DFT results

According to ωB97X-D3(BJ), the gas-phase protolysis Rh(EtCp)(cod) + HI → Rh(cod)I + EtCpH (EtCpH: 1-ethylcyclopentadiene, cod: 1,5-cyclooctadiene) has a length of the newly formed Rh–I bond in the first product of 2.56 Å, a Rh–I Mayer bond order in the first product (new bond) of 0.90, a q_Rh (Hirshfeld, product 1) of 0.31 e, a length of the new hydrogen–carbon bond in the second reaction product of 1.11 Å and a BO_Mayer(H–C) of the new bond in product 2 of 0.92.